Simulation summary

monoclinic Pb<sub>8</sub>S<sub>5</sub>SeTe<sub>2</sub> in P2/m, neutral Te on the S site (site 3 of 3), vs. pure elements, 32 atoms/cell / PET-OMAD-S (machine-learned potential) / formation energy 0.3 eV
monoclinic Mg<sub>3</sub>CdZn<sub>3</sub>O<sub>7</sub> in Cm, neutral Zn monovacancy (site 2 of 3), vs. pure elements, 28 atoms/cell / MACE-MPA-0 (machine-learned potential) / formation energy 4.8 eV
cubic ZrMoZn<sub>4</sub> in F-43m, neutral Zr on the Zn site, vs. pure elements, 24 atoms/cell / r2SCAN+SOC / formation energy 1.4 eV
In2PAs in Cm, neutral In vacancy (site 2 of 8), 32-atom cell, from the pure elements / r2SCAN+SOC (remark: doubtful: it includes the strain energy of another functional's geometry) / formation energy 4.6 eV
tetragonal Nb<sub>2</sub>Pd<sub>9</sub>Sb in P4/mmm, neutral Nb monovacancy, vs. pure elements, 24 atoms/cell / HSE06 (remark: doubtful: it includes the strain energy of another functional's geometry) / formation energy 1.5 eV
triclinic ordered Sn<sub>0.4375</sub>Ge<sub>0.5625</sub> in P1, neutral Ge on the Sn site (site 4 of 7), supercell size: 32 atoms, chemical potential limit: Sn-rich / LDA (remark: doubtful: it includes the strain energy of another functional's geometry) / formation energy 0.0 eV
tetragonal Cu<sub>5</sub>AlP in P4/mmm, neutral Cu monovacancy (12-fold site), vs. pure elements, 28 atoms/cell / HSE06 (remark: doubtful: it includes the strain energy of another functional's geometry) / formation energy 0.8 eV
trigonal ordered Sn<sub>0.5</sub>Ge<sub>0.5</sub>Se in P3m1, neutral Ge on the Sn site (site 2 of 3), vs. pure elements, 36 atoms/cell / PET-MAD-S 1.6 (machine-learned potential) / formation energy 0.5 eV
Ba2Ag3Al4Sn in P-4m2, neutral Ba vacancy, 30-atom cell, from the pure elements / PBEsol (remark: doubtful: it relaxed to a cell whose proportions differ from the given one's by over 8%) / formation energy 3.2 eV
cubic YAuAgAl in F-43m, neutral Y on the Au site, vs. pure elements, 32 atoms/cell / PET-OMAD-S (machine-learned potential) / formation energy 1.8 eV
orthorhombic Sc<sub>6</sub>Ru<sub>5</sub>Ge in Immm, neutral Ge on the Ru site (site 3 of 3), vs. pure elements, 24 atoms/cell / SevenNet-0 (machine-learned potential) / formation energy -0.5 eV
orthorhombic Pd<sub>3</sub>Bi in Pmma, neutral Pd monovacancy (site 3 of 4), supercell size: 32 atoms, chemical potential limit: Bi-rich / r2SCAN / formation energy 0.3 eV
tetragonal HfFeIr<sub>2</sub>Co<sub>2</sub>Ga<sub>2</sub> in P-4m2, neutral Hf on the Ir site, vs. pure elements, 32 atoms/cell / r2SCAN (remark: doubtful: it includes the strain energy of another functional's geometry) / formation energy 2.5 eV
monoclinic In<sub>5</sub>N<sub>2</sub>P<sub>3</sub> in Cm, neutral P self-interstitial, vs. pure elements, 30 atoms/cell / PET-OMat-S (machine-learned potential) / formation energy 1.9 eV
cubic Pd<sub>3</sub>Sb<sub>2</sub>S<sub>2</sub> in I2<sub>1</sub>3, neutral B interstitial defect, vs. pure elements, 28 atoms/cell / r2SCAN+SOC (remark: doubtful: it includes the strain energy of another functional's geometry) / formation energy 1.8 eV
tetragonal SrIn<sub>8</sub> in I4/mmm, neutral Sr on the In site (next to 11 In and 1 Sr), supercell size: 27 atoms, chemical potential limit: In-rich / LDA (remark: doubtful: it includes the strain energy of another functional's geometry) / formation energy 0.4 eV
cubic PdBiS in P2<sub>1</sub>3, neutral Pd on the S site, vs. pure elements, 24 atoms/cell / vdW-DF2 (remark: doubtful: it includes the strain energy of another functional's geometry) / formation energy 1.3 eV
rhombohedral V<sub>2</sub>ZnN in R-3m, neutral N monovacancy, vs. pure elements, 28 atoms/cell / r2SCAN / formation energy 3.0 eV
orthorhombic ZrTi<sub>2</sub>SiO<sub>8</sub> in Cmmm, neutral Si monovacancy, vs. pure elements, 48 atoms/cell / MACE-MPA-0+D3(BJ) (machine-learned potential) / formation energy 13.3 eV
tetragonal Sr<sub>2</sub>IrCoSi<sub>2</sub> in P-4m2, neutral Ir on the Si site, vs. pure elements, 24 atoms/cell / r2SCAN / formation energy 3.1 eV
monoclinic CoAlSi in P2<sub>1</sub>/m, neutral Co on the Si site, vs. pure elements, 36 atoms/cell / PBEsol / formation energy 1.1 eV
tetragonal Sc<sub>2</sub>Te in I4/mmm, neutral H interstitial defect, supercell size: 30 atoms, chemical potential limit: Sc-rich / HSE06 (remark: doubtful: it includes the strain energy of another functional's geometry) / formation energy -0.7 eV
monoclinic ordered ZnS<sub>0.5</sub>Te<sub>0.5</sub> in Cm, neutral S monovacancy (site 1 of 3), vs. pure elements, 36 atoms/cell / r2SCAN+SOC (remark: doubtful: it includes the strain energy of another functional's geometry) / formation energy 4.0 eV
Cu2HfAs2 in P-3m1, neutral Li interstitial, 30-atom cell, from the pure elements / r2SCAN / formation energy -0.3 eV